Calculated properties

Crystal; Space group; System; experiment; Functional; Remark; ΔEf [eV/atom]
CsCl-type RuSi; Pm-3m; -; RuSi (phase not stated): formation enthalpy -84.5 kJ/mol, or -0.438 eV/atom (298 K); PET-OMat-S (machine-learned potential); -; -0.62
La2YAlO6; P21; -; -; DFT (PBEsol); -; -3.48
Ti4S4TeSe3; P3m1; 2D sheet, 1 monolayer; -; r2SCAN+D3(BJ)-ATM+SOC; doubtful: it includes the strain energy of another functional's geometry; -1.32
HfSSe; P21/m; -; -; DFT (LDA); doubtful: it includes the strain energy of another functional's geometry; -1.51